r2SCAN+rVV10 run on CrCuFr2S4 [Fddd] finished: total magnetic moment per atom = 0.1 μB/atom
r²SCAN run on V3MnRh6 [P21/m] finished: total magnetic moment per atom = 0.0 μB/atom
r²SCAN run on U2Co2In [P4/mbm] finished: total magnetic moment per atom = 0.6 μB/atom
r²SCAN run on Hf4Fe5Al [P4/mmm] finished: total magnetic moment per atom = 0.2 μB/atom
r²SCAN run on NpSc2Na2S6 [C2/m] finished: total magnetic moment per atom = 0.0 μB/atom
r2SCAN+U run on CrP2O7 [P2_1/c] finished: total magnetic moment per atom = 0.2 μB/atom
r2SCAN+rVV10 run on PbOsBr6 [C2/c] finished: total magnetic moment per atom = 0.0 μB/atom
r²SCAN run on KCuPaS3 [Cmcm] finished: total magnetic moment per atom = 0.0 μB/atom
r²SCAN run on Rb4(O2)3 [P1] finished: total magnetic moment per atom = 0.1 μB/atom
r2SCAN+U run on CrS2O8 [R3] finished: total magnetic moment per atom = 0.2 μB/atom
r²SCAN run on TcSrBa2O6 [P2_1/c] finished: total magnetic moment per atom = 0.1 μB/atom
r²SCAN run on TiMnN2 [Pnma] finished: total magnetic moment per atom = 0.0 μB/atom
r2SCAN+rVV10 run on VCs2TeSe2 [C2/m] finished: total magnetic moment per atom = 0.0 μB/atom
r²SCAN run on barium cuprate [R-3m] finished: total magnetic moment per atom = 0.2 μB/atom
r2SCAN+U run on Zn3Fe2Al4O12 [C2/m] finished: total magnetic moment per atom = 0.0 μB/atom
r²SCAN run on Nb2VIr [P42/mmc] finished: total magnetic moment per atom = 0.0 μB/atom
r²SCAN run on BaRuB2O6 [R-3c] finished: total magnetic moment per atom = 0.0 μB/atom
r²SCAN run on Zn12Co5La2 [R-3m] finished: total magnetic moment per atom = 0.4 μB/atom
r²SCAN run on MgScSb [P4/nmm] finished: total magnetic moment per atom = 0.2 μB/atom
r²SCAN run on CuGdRaS3 [Cmcm] finished: total magnetic moment per atom = 0.0 μB/atom
r²SCAN run on Ir2FeMn [P4/mmm] finished: total magnetic moment per atom = 0.2 μB/atom
r²SCAN run on Cu3BaLi4F12 [Im-3] finished: total magnetic moment per atom = 0.1 μB/atom
r²SCAN run on Cu2CaSrO4 [Amm2] finished: total magnetic moment per atom = 0.0 μB/atom
r2SCAN+rVV10 run on CuTl2Br3Cl [Immm] finished: total magnetic moment per atom = 0.0 μB/atom
r²SCAN run on PtPd3Fe2 [Cmcm] finished: total magnetic moment per atom = 1.3 μB/atom
r2SCAN+U run on Co2SeO3F2 [Pnma] finished: total magnetic moment per atom = 0.0 μB/atom
r2SCAN+rVV10 run on NpCaNa2Se4 [P2/m] finished: total magnetic moment per atom = 0.0 μB/atom
r2SCAN+U run on Ra2MnWO6 [Fm-3m] finished: total magnetic moment per atom = 0.0 μB/atom
r²SCAN run on MnNi2Au [I4/mmm] finished: total magnetic moment per atom = 1.2 μB/atom
r²SCAN run on CoMn2Ti2S8 [C2/m] finished: total magnetic moment per atom = 0.7 μB/atom
r²SCAN run on CoMnNbTi [P4mm] finished: total magnetic moment per atom = 0.3 μB/atom
r²SCAN run on AlNi15Co4 [P4/mmm] finished: total magnetic moment per atom = 0.9 μB/atom